First-principles data

4H-SiC [P6₃mc, #186], antisite C on the Si sublattice paired with Si-site P (C_Si–P_Si), both on k sites of Si, spin moment 1 μB in charge state 0 and 0 μB in charge state -1 by HISS (remark: one charge is never the lowest (negative U); from an extrapolated curve; such barriers missed their lab check, and real ones can be far lower) → E_b,p (classical, CC diagram, q = -1 before capture) 1.48 eV
Ga1 N1, Ga-site Fe paired with a Ga vacancy defect (Fe_Ga–v_Ga), spin-polarized, total moment 6 μB at charge state -2 and 5 μB at charge state -3, not the lowest-energy structure but a metastable one at charge state -3 by DD-r2SCAN (remark: the spin is unsure; such barriers missed their lab check, and real ones can be far lower) → classical barrier for electron capture at charge state -2 (configuration-coordinate diagram) 0.09 eV, Marcus electron-capture barrier, q = -2 0.12 eV, Marcus barrier for hole capture in charge state -3 1.35 eV
Mg1 O1, Mg-site Ni (Ni_Mg), total magnetic moment 2 μB for q = 0 and 1 μB for q = -1 by DD-r2SCAN (remark: such barriers missed their lab check, and real ones can be far lower) → classical barrier for electron capture at charge state 0 (configuration-coordinate diagram) 0.00 eV, Marcus electron-capture barrier, q = 0 0.00 eV
Si, Ge at a substitutional site paired with Zn at a substitutional site (Ge_Si–Zn_Si), total magnetic moment 1 μB for q = -1 and 0 μB for q = -2 by DFT-HSE06 (remark: the carrier changes its orbital on the way; such barriers missed their lab check, and real ones can be far lower) → classical barrier for electron capture at charge state -1 (configuration-coordinate diagram) 0.09 eV, Marcus electron-capture barrier, q = -1 0.13 eV, Marcus barrier for hole capture in charge state -2 0.42 eV
Al1 N1, N-site Cl (Cl_N), total magnetic moment 0 μB for q = 0 and 1 μB for q = -1 by DFT-HSE06 (remark: such barriers missed their lab check, and real ones can be far lower) → classical barrier for electron capture at charge state 0 (configuration-coordinate diagram) 0.09 eV, Marcus electron-capture barrier, q = 0 0.09 eV
monoclinic HfO2 [P21/c], Sr on Hf's site next to a vacancy of O, on the O site with 3 Hf neighbours at a mean 2.08 Å, net spin 1 μB at charge +1 and 0 μB at charge 0 by DFT-r2SCAN (remark: one charge is never the lowest (negative U); one charge would lose its carrier to a band; the host also self-traps holes; from an extrapolated curve; such barriers missed their lab check, and real ones can be far lower) → E_b,p (classical, CC diagram, q = 0 before capture) 0.23 eV, Marcus barrier for hole capture in charge state 0 0.27 eV
cubic Y2O3 [Ia-3], Sb on Y's site, on the Y site with 6 O neighbours at a mean 2.28 Å, net spin 1 μB at charge -3 and 0 μB at charge -4 by DD-r2SCAN (remark: it has rearranged away from the named sites; one charge is never the lowest (negative U); the same atoms are lower as another defect; such barriers missed their lab check, and real ones can be far lower) → classical barrier for electron capture at charge state -3 (configuration-coordinate diagram) 0.00 eV, Marcus electron-capture barrier, q = -3 0.00 eV
alpha-quartz SiO₂ [P3₂21, #154], Si-site Zr paired with a Li interstitial defect (Zr_Si–Liᵢ), total magnetic moment 0 μB for q = +1 and 1 μB for q = 0 by DFT-r2SCAN (remark: from an extrapolated curve; such barriers missed their lab check, and real ones can be far lower) → classical barrier for electron capture at charge state +1 (configuration-coordinate diagram) 0.01 eV, Marcus electron-capture barrier, q = +1 0.00 eV
alpha-Al₂O₃, O-site Te (Te_O), total magnetic moment 0 μB for q = 0 and 1 μB for q = -1 by DFT-r2SCAN (remark: one charge is never the lowest (negative U); one vibration describes it poorly; one charge would lose its carrier to a band; from an extrapolated curve; such barriers missed their lab check, and real ones can be far lower) → classical barrier for electron capture at charge state 0 (configuration-coordinate diagram) 0.81 eV, Marcus electron-capture barrier, q = 0 0.71 eV, Marcus barrier for hole capture in charge state -1 1.63 eV
β-Ga₂O₃, O-site P (P_O), at the O site with 4 Ga neighbors (average distance 2.01 Å), spin moment 1 μB in the +4 charge state and 0 μB in the +3 charge state by DFT-r2SCAN (remark: it has rearranged away from the named sites; one charge is never the lowest (negative U); the same atoms are lower as another defect; an unsure charge correction; one vibration describes it poorly; from an extrapolated curve; such barriers missed their lab check, and real ones can be far lower) → classical barrier for electron capture at charge state +4 (configuration-coordinate diagram) 0.13 eV
tetragonal SrTiO3 [I4/mcm], Cu on Ti's site, net spin 2 μB at charge -1 and 1 μB at charge -2 by DD-r2SCAN (remark: depends on the cell's size; may include a distortion of the host itself; from an extrapolated curve; such barriers missed their lab check, and real ones can be far lower) → classical barrier for electron capture at charge state -1 (configuration-coordinate diagram) 0.30 eV
rutile TiO2 [P42/mnm], Ni on Ti's site, net spin 1 μB at charge +1 and 0 μB at charge 0 by DFT-HSE06 (remark: one charge is never the lowest (negative U); the spin is unsure; the same atoms are lower as another defect; depends on the cell's size; the host also self-traps holes; from an extrapolated curve; such barriers missed their lab check, and real ones can be far lower) → E_b,p (classical, CC diagram, q = 0 before capture) 0.13 eV, Marcus barrier for hole capture in charge state 0 0.11 eV
hexagonal La₂O₃ [P3̄m1, #164], La-site Ge (Ge_La), total magnetic moment 0 μB for q = -1 and 1 μB for q = -2 by DD-r2SCAN (remark: one charge is never the lowest (negative U); one vibration describes it poorly; from an extrapolated curve; such barriers missed their lab check, and real ones can be far lower) → classical barrier for electron capture at charge state -1 (configuration-coordinate diagram) 0.37 eV, Marcus electron-capture barrier, q = -1 0.22 eV
bixbyite In₂O₃ [Ia3̄, #206], In-site Ag (Ag_In), In site type: 6 × O at mean 2.18 Å, spin polarization 1 μB at q = +1 and 0 μB at q = 0, metastable minimum used for q = 0 by DFT-HSE06 (remark: a lower electronic state was found; the host also self-traps holes; from an extrapolated curve; such barriers missed their lab check, and real ones can be far lower) → E_b,p (classical, CC diagram, q = 0 before capture) 0.03 eV
rutile GeO₂, Ge-site Pd (Pd_Ge), total magnetic moment 0 μB for q = 0 and 1 μB for q = -1 by HISS (remark: from an extrapolated curve; such barriers missed their lab check, and real ones can be far lower) → classical barrier for electron capture at charge state 0 (configuration-coordinate diagram) 0.06 eV
Hf1 O4 Zr1 [Pc, #7], O vacancy defect paired with a Zr vacancy defect (v_O–v_Zr), 1Hf+2Zr-coordinated O site (mean 2.11 Å), net spin polarization 0 μB in the 0 charge state and 1 μB in the -1 charge state by DFT-r2SCAN (remark: one charge is never the lowest (negative U); the carrier changes its orbital on the way; from an extrapolated curve; such barriers missed their lab check, and real ones can be far lower) → classical barrier for electron capture at charge state 0 (configuration-coordinate diagram) 0.01 eV, Marcus electron-capture barrier, q = 0 0.00 eV
Ga1 In1 O4 Zn1 [P2/m, #10], F interstitial defect paired with a F interstitial defect (Fᵢ–Fᵢ), cation-ordered structure, total magnetic moment 0 μB for q = 0 and 1 μB for q = -1, metastable configuration at q = 0 by DFT-r2SCAN (remark: it has rearranged away from the named sites; one charge is never the lowest (negative U); one vibration describes it poorly; such barriers missed their lab check, and real ones can be far lower) → classical barrier for electron capture at charge state 0 (configuration-coordinate diagram) 1.47 eV
Ga1 P1, Ga-site Ta (Ta_Ga), total magnetic moment 0 μB for q = +2 and 1 μB for q = +1 by DFT-HSE06 (remark: such barriers missed their lab check, and real ones can be far lower) → E_b,p (classical, CC diagram, q = +1 before capture) 0.06 eV, Marcus barrier for hole capture in charge state +1 0.06 eV
wurtzite BeO [P6₃mc, #186], H interstitial defect (Hᵢ), spin-polarized, total moment 0 μB at charge state +1 and 1 μB at charge state 0, not the lowest-energy structure but a metastable one at charge state +1 by DD-r2SCAN (remark: one charge is never the lowest (negative U); one vibration describes it poorly; the carrier changes its orbital on the way; from an extrapolated curve; such barriers missed their lab check, and real ones can be far lower) → classical barrier for electron capture at charge state +1 (configuration-coordinate diagram) 0.01 eV
beta-Si₃N₄ [P6₃/m, #176], N vacancy defect paired with a H interstitial defect (v_N–Hᵢ), N site type: 3 × Si at mean 1.73 Å, spin polarization 1 μB at q = +1 and 0 μB at q = 0, metastable minimum used for q = 0 by HISS (remark: one charge is never the lowest (negative U); a lower electronic state was found; such barriers missed their lab check, and real ones can be far lower) → classical barrier for electron capture at charge state +1 (configuration-coordinate diagram) 1.53 eV, Marcus electron-capture barrier, q = +1 1.13 eV, E_b,p (classical, CC diagram, q = 0 before capture) 0.15 eV, Marcus barrier for hole capture in charge state 0 0.08 eV
rutile SnO2 [P42/mnm], Pd on Sn's site, net spin 1 μB at charge +1 and 0 μB at charge 0 by DFT-HSE06 (remark: such barriers missed their lab check, and real ones can be far lower) → classical barrier for electron capture at charge state +1 (configuration-coordinate diagram) 0.63 eV, Marcus electron-capture barrier, q = +1 0.97 eV, E_b,p (classical, CC diagram, q = 0 before capture) 0.10 eV, Marcus barrier for hole capture in charge state 0 0.10 eV
diamond-cubic Ge [Fd-3m], B on Ge's site next to a vacancy of Ge, net spin 1 μB at charge -2 and 0 μB at charge -3 by DFT-HSE06 (remark: the pair isn't bound at some charges; less sure for a partly filled level; depends on the cell's size; such barriers missed their lab check, and real ones can be far lower) → classical barrier for electron capture at charge state -2 (configuration-coordinate diagram) 0.04 eV, Marcus electron-capture barrier, q = -2 0.07 eV, Marcus barrier for hole capture in charge state -3 1.31 eV
Cd1 Te1, Cd-site Cr (Cr_Cd), total magnetic moment 4 μB for q = 0 and 5 μB for q = -1 by DD-r2SCAN (remark: the carrier changes its orbital on the way; such barriers missed their lab check, and real ones can be far lower) → classical barrier for electron capture at charge state 0 (configuration-coordinate diagram) 0.04 eV, Marcus electron-capture barrier, q = 0 0.05 eV, Marcus barrier for hole capture in charge state -1 2.44 eV
monoclinic ZrO₂ [P2₁/c, #14], Zr-site Mg (Mg_Zr), total magnetic moment 1 μB for q = +1 and 0 μB for q = 0 by DFT-r2SCAN (remark: the same atoms are lower as another defect; the host also self-traps holes; from an extrapolated curve; such barriers missed their lab check, and real ones can be far lower) → E_b,p (classical, CC diagram, q = 0 before capture) 0.11 eV, Marcus barrier for hole capture in charge state 0 0.14 eV
wurtzite ZnO [P63mc], In on Zn's site next to a vacancy of O, net spin 0 μB at charge +3 and 1 μB at charge +2, in a metastable form at charge +2 by HISS (remark: one charge is never the lowest (negative U); the pair isn't bound at some charges; one vibration describes it poorly; such barriers missed their lab check, and real ones can be far lower) → E_b,p (classical, CC diagram, q = +2 before capture) 0.00 eV